Computed values

Q: What does r2SCAN give for platinum at a substitutional site (Pt_Ge) in diamond-cubic Ge (net spin moment: 1 μB for charge +1, 0 μB for charge 0) (remark: the spin is unsure; such values missed their lab check)?
A: The 0 K emission peak width (FWHM) for capture of a CBM electron by the +1 charge state is 0.01 eV.

Task: estimate the r²SCAN-D4//ωB97X-D3(BJ) result for the gas-phase dissociative electron attachment e⁻ + ZnCl2(NMe3) → ZnCl(NMe3)⁻ (as loosely held pieces) + Cl (remark: not checked against measurements).
Answer: Eth (thermochemical, 0 K) 3.18 eV

Task: estimate the rev-vdW-DF2 result for Ir(Me-amd)(CO)2 adsorbed on Ir(111) (Me-amd: N,N'-dimethylacetamidinate) (remark: this method missed its lab check).
Answer: energy of adsorption (negative = exothermic) -3.39 eV and E_form (ref. Ir(s), CH4(g), NH3(g), H2O(g), H2(g)) 5.70 eV

Q: What does ωB97M-V//ωB97X-D3(BJ) give for the gas-phase dissociation WO2(NMe2)⁻ → WO(NMe2) + O⁻ (remark: not checked against measurements)?
A: The 0 K dissociation energy is 7.77 eV.